crystal  symmetry  method  result
Fe2PtPd  P4/mmm  DFT-r2SCAN  calculated electronic band gap 0.00 eV
Ga4P2AsSb  P-42m, No. 111  MS2  heat of formation -0.27 eV/atom
Nb3Au2  I4/mmm, No. 139  DFT-r2SCAN  phonon-limited in-plane resistivity ρ_ab at 300 K 26.50 μΩ-cm; c-axis electron-phonon resistivity at 300 K 38.16 μΩ-cm; λ 0.506; electron mean free path λ (300 K) 5.022 nm
Mg2CuN2  C2/m  DFT-r2SCAN  average distance from the Cu site to its 3 nearest neighbors 1.934 Å